Simulation summary

Q: What does r²SCAN give for the intermetallic CoAuIn<sub>4</sub> (11-20) surface [R-3m] (film thickness 9.1 Å)?
A: The workfunction is 4.3 eV.